Crystal, Symmetry, Method, Result, observed
ZrCoBN, #129, DFT-r2SCAN, ρ 7.20 g/cc; cohesive energy 6.42 eV atom⁻¹; Fermi-level density of states 0.575 per eV per atom, -
Mg3P2, #164, DFT-r2SCAN, ρ 2.30 g/cc; energy relative to the most stable decomposition products 38 meV/atom; cohesive energy 3.17 eV atom⁻¹, "Mg3P2 (cubic, anti-Mn2O3 type, Ia-3): density 2.06 g/cm³"
KScS2, #166, DFT-r2SCAN, ρ 2.67 g/cc; energy relative to the most stable decomposition products -87 meV/atom; cohesive energy 4.73 eV atom⁻¹, -
RbBa4B3N6, Im-3m, DFT-r2SCAN, ρ 4.62 g/cc; energy relative to the most stable decomposition products 24 meV/atom; cohesive energy 5.11 eV atom⁻¹, -
Ba3Ge2O4Te3, #160, DFT-r2SCAN, ρ 4.74 g/cc; energy relative to the most stable decomposition products 111 meV/atom; cohesive energy 4.56 eV atom⁻¹, "density 5.366 g/cm³ (trigonal, calculated from lattice parameters, X-ray)"
1T-GeS2, P-3m1, r2SCAN+D4, ρ 3.80 g/cc; energy relative to the most stable decomposition products 123 meV/atom, "GeS2 (orthorhombic, Fdd2): density 2.94 g/cm³ (single crystal)"
IrTe6Br3, R-3c, r2SCAN+D4, ρ 6.34 g/cc; energy relative to the most stable decomposition products -34 meV/atom, -
YTcRhB2, #43, DFT-r2SCAN, ρ 7.13 g/cc; energy relative to the most stable decomposition products 75 meV/atom; cohesive energy 6.25 eV atom⁻¹; Fermi-level density of states 0.30 per eV per atom, -